Task: estimate the GGA-PBE result for Pb2BiNbO6 [Amm2, No. 38] (-2% uniaxial strain along [001]) (remark: doubtful: the k-points may have missed a band edge, or a crossing of bands).
Answer: electron band mass 0.63 m0

Task: estimate the GLLB-SC result for Li3Bi (lithium bismuthide) [P6_3/mmc, No. 194].
Answer: electron band mass 0.30 m0

Task: estimate the GGA-PBE result for a sheet of GeSb2STe3 (+1.5% uniaxial strain in its plane, at right angles to a shortest lattice vector).
Answer: electron band mass 0.11 m0

Q: What does DFT-LDA give for WMoS2Te2 [Cm, No. 8] (+1.5% biaxial strain in the (100) plane, other dimensions held)?
A: The electron band mass is 0.54 m0.

Task: estimate the GGA-PBEsol result for Mg3Cd3SeTe5 [P3m1, No. 156].
Answer: electron band mass 0.12 m0

Task: estimate the GGA-PBE result for TiSiO4 (titanium orthosilicate) [P-42_1m, No. 113].
Answer: electron band mass 2.14 m0

Task: estimate the GGA-PBE result for Pb2ZrTiO6 (PZT 50/50) [Pmm2, No. 25] (remark: doubtful).
Answer: electron band mass 1.15 m0

Q: What does WC give for InAlO3 [R-3, No. 148]?
A: The electron band mass is 0.26 m0.